## AlOs4 (space group #87), lattice parameters set to Fe4Al values
DFT-PBEsol results
remark: doubtful
N(E) within ~0.2 eV of E_F: 0.650 states/eV per atom

## Al4BN4As (space group R3m), at 1 GPa
DFT-PBEsol results
volume: 11.4 Å³/atom

## InCa2 (space group #139)
r²SCAN+rVV10 results
remark: doubtful: it includes the strain energy of another functional's geometry
total energy with respect to the P-62m structure: 46.82 meV atom⁻¹

## SnS2, sheet
DFT (r2SCAN) results
effective mass of electrons: 0.38 mₑ

## lithium metatantalate (LiTaO3) (space group #167)
DFT-PBEsol results
c33: 283.6 GPa
c44: 113.1 GPa
Poisson's ratio from the Hill-averaged bulk and shear moduli: 0.231
longitudinal sound speed in the polycrystalline material: 6.322 km/s
polycrystalline transverse sound velocity: 3.739 km/s
θ_D from elastic constants: 561.4 K
measured: LiTaO3 (R3c): longitudinal speed of sound = 6.19 km/s, Debye temperature = 452 K (diffraction, tantalum-rich crystal, X-ray Debye-Waller factor); LiTaO3 (trigonal, R3c): Poisson's ratio = 0.207 (298 K, Hill average of single-crystal elastic constants), transverse speed of sound = 3.514 km/s (298 K, Hill average of single-crystal elastic constants)

## In2Mg (space group #139), uniaxial strain ε = +3% along [110]
MACE-MPA-0 (machine-learned potential) results
remark: without LO-TO splitting
ω_max(Γ): 170 cm-1

## C6H9N5Pd (space group P-1), at 2 GPa
TASK results
remark: doubtful
orientationally averaged effective hole mass (harmonic average): 2.928 mₑ

## TlAu6La2 (space group #164)
PET-MAD-S 1.6 (machine-learned potential) results
lowest ω_opt(Γ) (< 0 if imaginary): 27.14 cm-1

## CoTa (space group #166)
EAM (force field) results
remark: doubtful: it relaxed to a cell whose proportions differ from the given one's by over 8%
volume: 14.0 Å³/atom

## AlCu6Ge (space group #123)
hybrid DFT (HSE06) results
heat of formation: -0.10 eV atom⁻¹

## strontium orthovanadate (Sr3V2O8) (space group #5), (001) plane strained biaxially by +0.8%
DFT-PBEsol results
remark: doubtful
orientationally averaged effective hole mass (harmonic average): 3.454 mₑ

## CSe2 (space group Pnma)
r²SCAN+rVV10 results
remark: doubtful
effective mass of electrons: 1.41 mₑ

## AlGa2In3P6 (space group #6), P = 1.5 GPa
DFT (r2SCAN) results
unit-cell parameter a: 5.650 Å
b-axis length: 3.980 Å
c-axis length: 11.98 Å
ρ: 4.295 g/cm3
average nearest-neighbor distance ⟨d_NN⟩: 2.393 Å
shortest In–neighbor distance in the first coordination shell: 2.507 Å

## ZnSnGe2O6 (space group #146), R3 atomic arrangement with 100% mixed pairs
DFT-PBEsol results
volume: 10.6 Å³/atom

## AgRh7 (space group #225), (001) plane strained biaxially by -1.2%
vdW-DF3-opt2 results
calculated E_gap: 0.00 eV

## Zr3Si (space group #59)
DFT (r2SCAN) results
ρ: 6.258 g/cm3
average nearest-neighbor distance ⟨d_NN⟩: 2.914 Å
unit-cell parameter a: 4.848 Å
b-axis length: 5.833 Å
c-axis length: 5.662 Å
average of the 12 shortest interatomic distances from the Zr site: 3.070 Å

## Hg3ZnMg2Sr2Si4 (space group #8)
PET-OMat-S (machine-learned potential) results
isotropic shear modulus μ (Hill approximation): 19.26 GPa
Young's modulus (Voigt–Reuss–Hill average): 51.29 GPa
Poisson's ratio from the Hill-averaged bulk and shear moduli: 0.332
longitudinal sound speed in the polycrystalline material: 3.508 km/s
polycrystalline transverse sound velocity: 1.761 km/s
θ_D from elastic constants: 208.8 K

## Zn2Au2Pb3P4 (space group #164)
PET-OMat-S (machine-learned potential) results
isotropic shear modulus μ (Hill approximation): 23.94 GPa
Young's modulus (Voigt–Reuss–Hill average): 63.94 GPa
c11: 106.5 GPa
c12: 55.98 GPa
c13: 47.85 GPa
c33: 77.04 GPa

## CoPd4RuSi3 (space group #38)
DFT (r2SCAN) results
heat of formation: -0.49 eV atom⁻¹

## EuSrTi2O6 (space group I-42m), -0.75% biaxial strain in the (001) plane
MACE-MPA-0 (machine-learned potential) results
volume: 12.1 Å³/atom

## In4AgAuNi2 (space group #10)
r²SCAN+rVV10 results
N(E) within ~0.2 eV of E_F: 0.390 states/eV per atom

## Co9FeIn2N3 (space group #164)
DFT (r2SCAN) results
magnetization M: 0.98 μB/atom

## Pd4Ni (space group R-3m), spins alternating (11-20) planes
BEEF-vdW results
N(E) within ~0.4 eV of E_F: 1.742 states/eV per atom
maximum local spin moment: 0.837 Bohr magnetons
total energy relative to the FM-initialised calculation: 81.15 meV per Ni atom

## C16H28N2O2Zn (space group C2)
r²SCAN+D3(BJ) results
heat of formation: -0.25 eV atom⁻¹